First-principles data

Al4 Cu1 Ge2 Sc1 (R-3m, #166) (+2.4% shear strain between [0001] and [11-20]) was studied in r2SCAN meta-GGA, where its density of states within about 0.2 eV of the Fermi level equals 0.179 states/eV per atom, its energy relative to the unstrained cell equals 2.056 meV/atom and its shear stress equals 1.534 GPa.